DFT results

According to HISS, an O vacancy near the interface of nitrided SiO2 on 4H-SiC(11-20) (2.6 Å into the amorphous SiO2 from interface 1, at a site bonded to 2 Si) (remark: one site in one model; a metastable level in HSE06; its rebonding leaves an atom further out short of a bond; not converged with the cell's size; a charge may be bound only by the small cell; the same calculation in HSE06 missed its lab check) has a transition level above valence band of 4H-SiC (+2/+1) of 1.12 eV.